DFT results

We ran DFT (LDA) on cubic ordered Zn₀.₇₅Cd₀.₂₅Te (space group No. 215) and found that its atomic volume is 28.4 Å³/atom.
We ran DFT-PBEsol on Ba4Hf3ZrS12 (space group P-1) and found that its me* is 0.27 m0.